Compound, Symmetry, Case, Functional, Remark, Result, experimental value
AlLaGe, -, "slab model of the (110) surface, approx. thickness 8 Å, In instead of the outermost Al", r2SCAN meta-GGA, -, D(E) averaged from about 0.2 eV below to about 0.2 eV above E_F 0.480 states/eV per atom, -
orthorhombic Ta₂O₅, Cmmm, "arsenic substituting for oxygen (site 3 of 3), 1 of 20 replaced", r2SCAN+D3(BJ), -, total spin magnetic moment of the cell 1 μB; max. atomic spin moment m_s 0.380 μB, -
tetragonal GeO₂, -, "neutral germanium-site vacancy, periodic cell with 24 atoms", DFT (PBE), -, total spin magnetic moment of the cell 3.94 μB; max. atomic spin moment m_s 0.507 μB, -
CsSnICl2, P4/mmm, -, revTPSS, -, directional harmonic mean hole mass ⟨1/m_h*⟩⁻¹ 0.070 m₀, -
trigonal AlGaPSb, P3m1, "(112̄0) facet, 6.1-Å-thick slab", PBE+D3(BJ), -, conduction band minimum below the vacuum level 4.6 eV, -
cubic HfSiO₄, F4̄3m, "(110) facet, 8.8-Å-thick slab", HSE06 hybrid DFT, -, conduction band minimum below the vacuum level 5.0 eV, -
ScAuGe, P63mc, "neutral Sc-on-Ge antisite, 36-atom cell, from the pure elements", DFT-LDA, doubtful: it includes the strain energy of another functional's geometry, defect formation enthalpy ΔH_f 1.6 eV, -
orthorhombic TaWTiC₃, Imm2, -, DFT (PBEsol), -, D(E) averaged from about 0.4 eV below to about 0.4 eV above E_F 0.354 states/eV per atom, -
cuprite (Cu₂O), -, "(111) facet, 9.8-Å-thick slab", r2SCAN meta-GGA, -, conduction band minimum below the vacuum level 4.1 eV, Cu2O (Pn-3m): electron affinity = 3.1 eV (approximate value)
orthorhombic ZnSb, -, "(001) facet, 4.0-Å-thick slab", HSE06@PBE, -, calculated direct band gap 1.615 eV, -
trigonal NiCoRuGe₆, P3m1, -, DFT (PBE), -, D(E) averaged from about 0.2 eV below to about 0.2 eV above E_F 0.496 states/eV per atom, -
orthorhombic ZrHfO₄, Pmmn, "neutral oxygen-site vacancy (site 2 of 4), 48 atoms per supercell, pure elements as reference", DFT (PBE), -, defect formation enthalpy ΔH_f 5.7 eV, -
tetragonal ZrTiBa₂O₆, P4/mmm, -, MACE-MPA-0 (machine-learned potential), -, average volume per atom 14 Å^3/atom, -
α-Li₂O, -, "(111) facet, 13.2-Å-thick slab", DFT (PBEsol), -, average nearest-neighbor distance 1.978 angstrom; z_max − z_min of the slab's atomic positions 11.83 angstrom; minimum interatomic distance 1.969 angstrom, -
monoclinic Zn₂CdMgO₄, Pm, "neutral interstitial hydrogen atom, periodic cell with 32 atoms", DFT (PBEsol), -, maximum change in position of a host atom 1.059 angstrom, -
cubic Si₇C, P4̄3m, "neutral interstitial copper atom, periodic cell with 32 atoms", GFN1-xTB (tight binding), -, D(E) averaged from about 0.4 eV below to about 0.4 eV above E_F 0.226 states/eV per atom, -
hexagonal In₂SeS, P6₃mc, -, PBE+D3(BJ), without LO-TO splitting, maximum zone-center phonon frequency (no LO-TO splitting) 270 1/cm, -
L12-ordered Pd₃Ni, -, -, r2SCAN meta-GGA, doubtful, magnetization M 0.5 μB per atom, -
In2GaPAs2, Imm2, "neutral As vacancy (next to 2 Ga and 2 In), 30-atom cell", HSE03, "doubtful: the step to a band edge, which was taken from another method's bands, may not hold here", calculated E_LUMO − E_HOMO 0.000 eV, -
zinc blende AlP, -, "neutral interstitial aluminum, periodic cell with 54 atoms", DFT (PBE), -, maximum change in position of a host atom 0.099 angstrom, -
orthorhombic Sn₈AuPd, C222, -, MACE-MPA-0 (machine-learned potential), -, Voigt–Reuss–Hill shear modulus 9.86 GPa; Hill-averaged Young's modulus 27.84 GPa; ν_VRH 0.411; longitudinal wave speed c_L in a polycrystal 2.824 km/s; polycrystalline transverse sound velocity 1.097 km/s; θ_D from elastic constants 126.0 K, -
Au, -, "slab model of the (110) surface, approx. thickness 9 Å, Ni instead of the outermost Au", DFT (PBEsol), doubtful, thickness t measured between outermost atomic centres 6.244 angstrom; nearest-neighbour separation between a substitutional atom and the host film 2.478 angstrom, -
LiSbSe2, P21/m, "(010) surface, 14.4 Å film", DFT (PBE), doubtful, surface energy per unit area 0.1 J/m2, -
rhombohedral CoRh, R3̄m, "(112̄0) facet, 5.3-Å-thick slab", AM05, doubtful: it includes the strain energy of another functional's geometry, surface energy per unit area 2.8 J/m2, -
C15 Fe₂Hf, Fd3̄m, "zinc substituting for iron, 1 of 16 replaced", DFT (PBE), -, D(E) averaged from about 0.4 eV below to about 0.4 eV above E_F 0.793 states/eV per atom; electron spin polarization in an energy window around E_F -11.60 %; total spin magnetic moment of the cell 22.88 μB; max. atomic spin moment m_s 1.918 μB, -
rhombohedral Ti₂NiCoO₆, R3, -, CHGNet 0.3.0 (machine-learned potential), not the ground state, Voigt–Reuss–Hill shear modulus 43.65 GPa; Hill-averaged Young's modulus 117.7 GPa; highest Gamma-point phonon wavenumber of the calculated cell 589.5 1/cm; enthalpy of mixing ΔH_mix from the R3̄ end members CoTiO₃ and NiTiO₃ -2.328 meV atom⁻¹; ν_VRH 0.348; longitudinal wave speed c_L in a polycrystal 6.169 km/s, -
Ag₃Ni₂, -, "slab model of the (100) surface, approx. thickness 8 Å, Cu instead of the outermost Ag", DFT (PBEsol), -, work function 4.9 eV, -
RhPb2, I4/mcm, "(101) surface, 11.0 Å film", RPBE, -, work function 3.6 eV, -
Sc2InGaAl2N6, C2, -, optB88-vdW, doubtful: it includes the strain energy of another functional's geometry, enthalpy of mixing ΔH_mix from the Imm2 end members ScInAlN₃ and ScGaAlN₃ 8.598 meV atom⁻¹, -
monoclinic GeSi₃O₈, C2, "neutral silicon-site vacancy (site 1 of 2), periodic cell with 24 atoms", PBE+D3(BJ), -, total spin magnetic moment of the cell 4 μB; max. atomic spin moment m_s 0.559 μB, -
monoclinic Sn₃ZrHf₂N₈, C2/m, -, PW91, doubtful: it includes the strain energy of another functional's geometry, enthalpy of mixing ΔH_mix from the R3̄m end members Hf₃Sn₃N₈ and Zr₃Sn₃N₈ 0.205 meV atom⁻¹, -
monoclinic PtNi₃Si₄, Pm, "cobalt substituting for nickel (site 2 of 3), 1 of 12 replaced", optB88-vdW, -, D(E) averaged from about 0.4 eV below to about 0.4 eV above E_F 0.288 states/eV per atom, -